Compound & Symmetry & Method & Theoretical band gap [eV] & measured \\
\hline
β-CuCNS & R3m, rhombohedral & HSEsol & 3.42 & optical gap = 3.6 eV (β, p-type, absorption edge at 345 nm, diffuse reflectance) \\